Computed values

We ran HSE06 on orthorhombic Ca3AsN and found that its calculated min. direct gap is 1.68 eV.